Simulation summary

With r²SCAN on r²SCAN+rVV10 geometries, we obtain for a freestanding (001)-oriented tetragonal HfO2 (P42/nmc) thin film with a thickness of 6 cation layers (indexed on a 3.6 × 3.6 × 5.2 Å cell, with 4 H2O taken up on each face per 25 Å² cell) (remark: the same calculation in r2SCAN+rVV10 missed its lab check; the bare film is only metastable; it may have no barrier to the lower form; only metastable) an energy change from the bare film (per H2O taken up, negative if favorable) of -0.898 eV.
Calculations on one He atom in glassy TiSi2O6 (at one cell's bottleneck, in a ring of 1 Ti, 7 Si and 8 O atoms, centred 1.73 Å from the nearest atom of the undisturbed glass, closest contact He to O 2.40 Å) with PBE0-D3(BJ) on r²SCAN+rVV10 geometries (remark: not checked against measurements; a learned potential made the glass) yield a barrier to permeation (highest point of the easiest path through the glass, relative to the free gas) of 0.24 eV and a barrier to diffusion (highest point of the easiest path through the glass, relative to the lowest site) of 0.29 eV.
Calculations on a surface O atom (bonded to H and 2 Zn; accepting an H bond from O; 0.2 Å above the adsorbate-free surface's top heavy atom; one of 2 alike) beside reacted AlCl3 (split into AlCl2 (on O and Zn) and Cl (on Zn)) on hydroxylated wz-ZnO(0001) (5.6 μ-OH nm⁻²) (coverage 0.92 per nm²) with r²SCAN on r²SCAN+rVV10 geometries (remark: the slab has an unscreened polarization field; other products may be lower) yield a Bader charge of O (ground state) of -1.30 e, a Bader charge of O (with the core hole, counting its charge) of -0.81 e and a range of the initial-state O 1s shifts over the like atoms (highest less lowest) of 0.06 eV.
Calculations on the reaction As(CH3)3(g) → As(CH3)2* + CH3* (dissociative adsorption; As(CH3)2 goes to the Sb atom and CH3 to the Ga atom) at two bonded surface atoms (bare Ga and bare Sb) on clean (110) surface of GaSb (1.58 nm² cell) with rev-vdW-DF2//r²SCAN+rVV10 (remark: r2SCAN+rVV10 missed its lab check on barriers; a lower path may exist; one fragment hasn't reached its own site; other bonds change too) yield a reverse barrier of 0.03 eV.
Calculations on a pair made of a sulfur-for-phosphorus substitution and a missing phosphorus atom in GaP (in the lowest form on its migration path) with DFT (r2SCAN) (remark: a rival form or path lies close; not checked against measurements) yield a relaxation volume (charge -2, Fermi level at the valence band top) of -5.1 Å³ and a relaxation volume (charge -2, Fermi level at the conduction band bottom) of 1.0 Å³.
Calculations on an O atom (bonded to 2 In and 2 Zn; to 2 In and 1 Zn without the defect; 3.02 Å from the defect) at interstitial H (charge -1; as a hydroxyl; nearest metals Zn at 2.5 Å, Zn at 2.5 Å, In at 2.7 Å, Ga at 2.7 Å and Zn at 3.2 Å) in amorphous indium gallium zinc oxide with an atomic ratio of In:Ga:Zn = 2:1:3 with DFT (r2SCAN) (remark: not checked against measurements; a learned potential made the glass; it may ionize in a larger cell; metals trap two of the electrons, and in HSE06 such forms are almost never as stable as charge +1; without the cell's charged background, about 0.2 eV higher per unit of positive charge; with the core hole its sign may differ) yield an initial-state O 1s binding-energy shift (relative to its element's mean in the defect-free film) of -0.26 eV and an initial-state O 1s binding-energy shift (relative to the same atom without the defect) of -0.51 eV.
With DFT (r2SCAN), we obtain for N at a vacancy of Cu near Cu on Al's site in CuAl (space group C2/m) (replacing one 2d Al atom, cell with β = 125°) (remark: probably only metastable against splitting into two defects) a relaxation volume (240-site supercell) of -3.5 Å³, a distance from the defect atom to the nearest Al atom of 1.83 Å and a Bader charge of the N defect atom of -2.33 e.
Calculations on a pair made of a silicon-for-indium substitution and an oxygen self-interstitial in bixbyite In2O3 (space group Ia-3) (charge +2, C1 symmetry, local vibrational mode: the 2nd highest of 5, mainly a stretch of O-Si) with DFT (r2SCAN) yield a share of the mode's kinetic energy (on an O 1.74 Å from the defect's Si) of 0.64, a share of the mode's kinetic energy (on the defect's Si) of 0.22, a share of the mode's kinetic energy (on an O 1.91 Å from the defect's Si) of 0.03, a share of the mode's kinetic energy (on an O 1.77 Å from the defect's Si) of 0.02 and an angle of the motion from a ⟨110⟩ direction (for the defect's Si) of 18 degrees.
Calculations on a pair made of a hafnium-for-aluminum substitution and a missing nitrogen atom in AlN (charge 0, spin 1, about Cs symmetry, nucleus: Al with 3 N at 1.90 to 1.92 Å, 2.92 Å from the atom with the most spin, mean of 2 alike) with r²SCAN on HSE06 geometries yield a quadrupole coupling eQVzz/h of ²⁷Al of 3.80 MHz and a net spin on the atom (in its Voronoi cell) of 0.222 electrons.
Calculations on HfO2 (polar orthorhombic, No. 29) doped with Y and P on 6.25% and 6.25% of the cation sites respectively (stress-free, one quasi-random Hf28Y2P2O64 cell) with r²SCAN+rVV10 (remark: not checked against measurements) yield a mean optical permittivity of 4.52.
Calculations on the gas-phase dissociative electron attachment e⁻ + PdF(acac) → Pd(acac)⁻ + F (acac: acetylacetonato) with r²SCAN-D4//ωB97X-D3(BJ) (remark: not checked against measurements) yield a thermochemical threshold energy at 0 K of 3.22 eV.
With r²SCAN molecular dynamics, we obtain for the recoil ejection of F from the surface of initially bare MgO(100) surface with O replaced by 2 F (5.7 per nm²) (kick along the outward normal to the F atom, which has 3 F-Mg bonds to the surface and is outermost, 1.41 nm² cell at 0 K, one trajectory after a recoil of 10.26 eV) (remark: the fragment may still share charge with the slab where its flight was stopped) a gain in potential energy (at 5.31 fs) of 0.33 eV, a gain in potential energy (at 10.78 fs) of 1.19 eV, a gain in potential energy (at 15.6 fs) of 2.09 eV, a gain in potential energy (at 21.82 fs) of 3.15 eV, a gain in potential energy (at 28.63 fs) of 4.15 eV and a gain in potential energy (at 34.81 fs) of 4.97 eV.
Calculations on O_i near the interfaces of the Hf0.5Zr0.5O2/SiO2/Si(001) stack (0.9 Å into the amorphous SiO2 from interface 1, the upper (001) face of Si against SiO2, bonded to 2 Si at charge +1, bonded to 2 Si at charge -2) with hybrid DFT (HSE06) (remark: one site in one model; one charge is only metastable; its rebonding leaves an atom further out short of a bond; the defect moves or rebonds away from this site; not converged with the cell's size; its depth differs with its charge; this method missed its lab check; includes rebonding) yield a mass-weighted displacement ΔQ between the charge states (-1/-2) of 23.6 amu^½ Å.
Calculations on an ordered monolayer of the phosphonic acid C8H19O3P (R-PO(OH)2 → RPO3H* + H*, R = octyl, H* on a surface anion) on clean α-Al2O3(1-102) surface (4.11 molecules per nm², 1 per cell) with rev-vdW-DF2 (remark: this kind of calculation missed its lab check; such changes were mostly too negative) yield a change in work function on coating (the step in the vacuum level, with no band bending) of -1.17 eV.
With ωB97M-V/SMD//B3LYP-D4, we obtain for the Si-N bond-breaking reaction in wet etching of silicon nitride (modeled as a Si(NHSiH3)(NH2)2-NHSiH3 cluster) by aqueous OH⁻ with N(CH3)4⁺ (3 further explicit waters, etchant at 1 mol/L, its parts already together, associative path) (remark: this method missed its lab check) a Gibbs energy of the product complex relative to the separated reactants (25 °C) of -30.7 kJ/mol.
With HSE06 on r²SCAN geometries, we obtain for an O atom (bonded to 3 Ga; to 1 In and 3 Ga without the defect; 2.49 Å from the defect) at an O vacancy (charge +2; the missing O was bonded to 1 In and 2 Ga; nearest metals Ga at 2.0 Å, Ga at 2.3 Å, In at 2.5 Å, Ga at 2.9 Å and Ga at 3.1 Å) in amorphous In-Ga mixed oxide with a molar In-to-Ga ratio of 1:2 (remark: such values missed their lab check; a learned potential made the glass) a quadrupole coupling C_Q of ¹⁷O of 4.90 MHz.